{"formula": "Au6Cu5", "sg": "Immm, No. 71", "case": "Zn_Au center (next to 5 Au and 6 Cu), 1 of 18 replaced", "xc": "r²SCAN+SOC", "mean density of states in a window of roughly ±0.4 eV centred on EF [states/eV per atom]": 0.286}
{"formula": "Hf2W2C3Si", "sg": "P6_3/mmc, No. 194", "xc": "MS-B86bl", "mean density of states in a window of roughly ±0.4 eV centred on EF [states/eV per atom]": 0.345}
{"formula": "La5As3PSb", "sg": "Cm, No. 8", "xc": "r2SCAN", "mean density of states in a window of roughly ±0.4 eV centred on EF [states/eV per atom]": 0.138}
{"formula": "HfZr2NbN4", "sg": "P2/m, No. 10", "case": "Cl_N center (next to 2 Hf, 1 Nb and 3 Zr), 1 of 16 replaced", "xc": "HSE06", "mean density of states in a window of roughly ±0.4 eV centred on EF [states/eV per atom]": 0.246}